DFT results

At the DFT (r2SCAN) level, PtCoTi6 in I4/mmm, No. 139 (biaxial ε_∥ = +2%, (001) plane) shows an out-of-plane strain normal to (001) of -2.255 %. According to PET-OMat-S (machine-learned potential), SnCuAg2 in P4/mmm, No. 123 has a stiffness matrix element C44 of 20.77 GPa, a Voigt-Reuss-Hill Poisson ratio ν_VRH of 0.396, a polycrystalline P-wave velocity of 3.360 km/s, a transverse acoustic velocity v_T in polycrystalline form of 1.392 km/s and a θ_D^el of 179.4 K. At the DFT (LDA) level, CsNaTa2O6 in Amm2 (remark: doubtful: it includes the strain energy of another functional's geometry) shows a formation enthalpy of -2.87 eV/atom. At the DFT (r2SCAN) level, Zr6Ag7F31 in R-3, No. 148 (uniaxial ε_[11-20] = +1%, ε_⊥ = 0) shows a CBM effective mass of 0.74 m0. According to hybrid DFT (HSE06), CoMnF6 in R-3, No. 148 (remark: doubtful) has a m_h* (harmonic average over directions) of 3.859 m0. At the hybrid DFT (HSE06) level, ordered In0.75Ga0.25PO4 in C2, No. 5 shows an avg. NN distance at the P site (6 neighbors) of 1.717 Å. According to DFT (PBEsol), In4CuAg3Te8 in P-4, No. 81 has a formation enthalpy of -0.22 eV/atom. According to hybrid DFT (HSE06), BaSi2 (barium disilicide) in P4_332, No. 212 (at p = 1.5 GPa) has a calculated E_gap of 0.37 eV. When BaSi2 (orthorhombic) at ambient pressure is measured, the band gap is 1.3 eV (polycrystal, resistivity vs temperature). According to r2SCAN+D3(BJ), AgNCO in Cmcm, No. 63 (at p = 8 GPa) has an average volume per atom of 12.0 A^3/atom. According to hybrid DFT (HSE06), ordered W0.25Mo0.75S1.5Se0.5 in Imm2, No. 44 (shear strain of +1.8% between the [001] and [100] directions) has a calculated E_g (direct) of 1.488 eV. At the DFT (PBEsol) level, Mg2GeO4 in I-42d (-3% biaxial strain in the (001) plane) shows a strain energy per atom of 7.683 meV/atom and an avg. in-plane stress (+ = tension) of -3.198 GPa. According to Stillinger-Weber (force field), ordered Cd0.5Hg0.5S0.5Te0.5 in P3m1, No. 156 (biaxial ε_∥ = +0.5%, (11-20) plane) has a strain energy per atom of 0.394 meV/atom and an avg. in-plane stress (+ = tension) of 0.411 GPa. According to r2SCAN+rVV10, CuO (cupric oxide) in Cmce, No. 64 (relaxed from Cmc2_1) has a calculated E_gap of 0.00 eV. According to DFT (r2SCAN), AuCuTi in P6/mmm, No. 191 has an average volume per atom of 15.3 A^3/atom. At the HSE06+D3 level, Sc6S2Se2Te5 in C2/m, No. 12 (at p = 0.5 GPa) shows an a-axis length of 20.50 Å, a lattice parameter b of 3.952 Å, a cell parameter along the c axis of 10.28 Å, a theoretical density of 4.653 g/cm³, an average nearest-neighbour interatomic distance of 2.679 Å and a smallest first-neighbour distance of scandium of 2.449 Å. According to DFT (r2SCAN), CuLaGe in P-6m2, No. 187 (remark: without LO-TO splitting) has an ω_max(Γ) of 213 cm⁻¹.